Computed values

Compound  Space group  Theory  Result
CaHF3  #64  r2SCAN meta-GGA  H–F nearest-neighbor distance 1.14 Å; Ca–F nearest-neighbor distance 2.26 Å
Sc5PtAu4  P4/mmm  r2SCAN meta-GGA  Sc–Pt nearest-neighbor distance 2.86 Å; Sc–Au nearest-neighbor distance 2.92 Å